At the DFT-HSE06 level, LaYGeSe in R3m shows a density of states within about 0.2 eV of the Fermi level of 0.129 states/eV per atom.
According to DFT (LDA), BiZr2O2 in I4/mmm, #139 has a density of states within about 0.2 eV of the Fermi level of 0.317 states/eV per atom.